Computed values

A Zn atom (bonded to 5 O; to 4 O without the defect; 2.34 Å from the defect) at interstitial H (charge -1; as a hydroxyl; nearest metals Zn at 2.3 Å, Ga at 2.5 Å, In at 2.7 Å, In at 2.7 Å and In at 2.7 Å) in amorphous 3:2:1 indium-gallium-zinc oxide was studied in LAK on r²SCAN geometries (remark: such values missed their lab check; a learned potential made the glass; it may ionize in a larger cell; metals trap two of the electrons, and in HSE06 such forms are almost never as stable as charge +1; includes a lasting rearrangement of the glass), where its C_Q(⁶⁷Zn) equals 15.1 MHz. a slab model of the antipolar orthorhombic Pbca HfO₂ (100) surface (free-standing, 5 cation layers) (hkl relative to a 10.0 Å × 5.2 Å × 5.0 Å cell, unpassivated) was studied in HSE06 on r²SCAN+rVV10 geometries (remark: not checked against measurements), where its γ_surf (mean of both faces) equals 2.0 J/m², its energy above the bulk monoclinic (P21/c) polymorph equals 714.2 meV per cation, its total energy of the corresponding bulk phase relative to the bulk m-phase (P21/c) equals 57.8 meV per cation and its abs. face-to-face vacuum-level offset equals 0.26 eV.